DFT results

Q: What does rev-vdW-DF2 give for F/NbSi2(10-12) adlayer system with atomic F on the Si termination (slab area 1.53 × 10⁻¹⁴ cm² per cell) (remark: not checked against measurements)?
A: The E_form per adsorbate (mean, 0.7 nm⁻², F2(g) reference) is -3.98 eV and the E_form per adsorbate (mean, 2.0 nm⁻², F2(g) reference) is -3.99 eV.

Task: estimate the optB88-vdW//rev-vdW-DF2 result for adsorbed layer of F atoms on Si-terminated tetragonal WSi2(112) (slab area 1.24 × 10⁻¹⁴ cm² per cell) (remark: not checked against measurements; the surface itself rearranges).
Answer: E_form per adsorbate (mean, 7.2 nm⁻², F2(g) reference) -4.20 eV, E_form per adsorbate (mean, 9.6 nm⁻², F2(g) reference) -4.08 eV, E_form per adsorbate (mean, 12.1 nm⁻², F2(g) reference) -3.99 eV, E_form per adsorbate (mean, 14.5 nm⁻², F2(g) reference) -3.93 eV and E_form per adsorbate (mean, 16.9 nm⁻², F2(g) reference) -3.90 eV

Q: What does RPBE//rev-vdW-DF2 give for C2H5 adlayer on the W(110) surface (slab area 1.14 × 10⁻¹⁴ cm² per cell)?
A: The integral formation energy per adsorbate at 8.8 nm⁻², CH4(g)/H2(g) references is 2.41 eV.

Task: estimate the RPBE//rev-vdW-DF2 result for an adlayer of Cp on Ni/Si-terminated NiSi(010) (axes b < a < c) (slab area 1.73 × 10⁻¹⁴ cm² per cell) (remark: not checked against measurements; a forced packing, past saturation).
Answer: integral formation energy per adsorbate at 5.2 nm⁻², CH4(g)/H2(g) references 7.62 eV

Q: What does r2SCAN+rVV10//rev-vdW-DF2 give for an adsorbed layer of CH3O on Al-terminated RuAl(100) (slab area 1.07 × 10⁻¹⁴ cm² per cell) (remark: not checked against measurements; the surface itself rearranges; at best metastable in rev-vdW-DF2; a forced packing, past saturation; may be far too high, as forms that rebuild the surface were set aside)?
A: The adsorbate formation energy, averaged over all adsorbates at 14.0/nm², with respect to CH4(g), H2O(g) and H2(g) is 0.94 eV and the adsorbate formation energy, averaged over all adsorbates at 14.9/nm², with respect to CH4(g), H2O(g) and H2(g) is 1.17 eV.

Q: What does RPBE//rev-vdW-DF2 give for N/C54-TiSi2(131) (atomic adlayer, Si/Ti-terminated surface, a < b < c) (slab area 1.11 × 10⁻¹⁴ cm² per cell) (remark: not checked against measurements; the surface itself rearranges; lies above a mixture of thinner and denser layers in rev-vdW-DF2; may be far too high, as forms that rebuild the surface were set aside)?
A: The E_form per adsorbate (mean, 15.4 nm⁻², N2(g) reference) is -0.63 eV.

Q: What does optB88-vdW//rev-vdW-DF2 give for HCOO adlayer on the Mo(111) surface (slab area 1.2 × 10⁻¹⁴ cm² per cell) (remark: the surface itself rearranges; at best metastable in rev-vdW-DF2; a forced packing, past saturation)?
A: The adsorbate formation energy, averaged over all adsorbates at 13.3/nm², with respect to H2O(g), CH4(g) and H2(g) is 1.29 eV.

Task: estimate the rev-vdW-DF2 result for atomic chlorine adsorbed as a layer on Al/Co-terminated CoAl(110) (slab area 0.91 × 10⁻¹⁴ cm² per cell) (remark: not checked against measurements; the surface itself rearranges; at best metastable in rev-vdW-DF2; lies above a mixture of thinner and denser layers in rev-vdW-DF2).
Answer: E_form per adsorbate (mean, 12.1 nm⁻², Cl2(g) reference) -1.55 eV

Task: estimate the RPBE//rev-vdW-DF2 result for F adlayer on the Rh(111) surface (slab area 1.01 × 10⁻¹⁴ cm² per cell) (remark: at best metastable in rev-vdW-DF2; may be far too high, as forms that rebuild the surface were set aside).
Answer: E_form per adsorbate (mean, 19.9 nm⁻², F2(g) reference) -1.03 eV

Q: What does optB88-vdW//rev-vdW-DF2 give for an adsorbed layer of CH on Si-terminated CoSi2(111) (slab area 1.12 × 10⁻¹⁴ cm² per cell) (remark: not checked against measurements; the surface itself rearranges; lies above a mixture of thinner and denser layers in rev-vdW-DF2)?
A: The integral formation energy per adsorbate at 3.6 nm⁻², CH4(g)/H2(g) references is 1.68 eV and the integral formation energy per adsorbate at 5.4 nm⁻², CH4(g)/H2(g) references is 1.57 eV.

Q: What does optB88-vdW//rev-vdW-DF2 give for an adlayer of iPr-amd on Co/Si-terminated CoSi(100) (1.56 nm² cell, iPr-amd: N,N'-diisopropylacetamidinate) (remark: not checked against measurements; a forced packing, past saturation)?
A: The adsorbate formation energy, averaged over all adsorbates at 2.6/nm², with respect to CH4(g), NH3(g) and H2(g) is 5.95 eV.

Q: What does r2SCAN+rVV10//rev-vdW-DF2 give for an adlayer of Me-amd on Si-terminated MnP-type RhSi(011) (axes b < a < c) (1.58 nm² cell, Me-amd: N,N'-dimethylacetamidinate) (remark: not checked against measurements)?
A: The adsorbate formation energy, averaged over all adsorbates at 4.4/nm², with respect to CH4(g), NH3(g) and H2(g) is 4.07 eV.